Calculations on an Y2C (0001) [R-3m]/KTbS2 (10-14) [R-3m] stack with r²SCAN+rVV10 (remark: this method failed a lab check: work of separation) yield a work of separation of 0.833 J/m².